Simulation summary

rev-vdW-DF2 run on alpha-cristobalite SiO₂ (101) surface carrying 4.9 × 10¹⁴ single silanols/cm², band of the rock of CH3 bonded to C (mixed with the rock of CH2 bonded to C and O; the highest in wavenumber of 3 such; one mode per cell) at the reacting site after the step O-H* + SiMe3(OEt) → O-SiMe2(OEt)* + CH4, computational cell 1.6 nm² in area (remark: not checked against measurements; the product may have lower forms) finished: integrated IR absorption intensity per cell, polarised along the surface normal = 0.0 km/mol